Computed values

According to BEEF-vdW, Al5Ni3 (Cmmm, orthorhombic) has a density of states N(E) averaged over approximately E_F ± 0.4 eV of 0.307 states/eV per atom.